La2Ni2GeSi (space group P-6m2, #187) by HISS => density of states N(E) averaged over approximately E_F ± 0.2 eV 0.482 states/eV per atom
BaAgF6 (space group R-3m, #166), (11-20) face, 11.3 Å thin film by v2-sregTM => density of states N(E) averaged over approximately E_F ± 0.2 eV 0.444 states/eV per atom
BaCu2Al (space group Pmmn, #59), (010) face, 6.9 Å thin film by GGA-PBEsol (remark: doubtful) => density of states N(E) averaged over approximately E_F ± 0.2 eV 0.763 states/eV per atom
LaIrPdGa2 (space group P4/nmm), (100) surface, 4.3 Å film by MS0 (remark: doubtful) => density of states N(E) averaged over approximately E_F ± 0.2 eV 0.462 states/eV per atom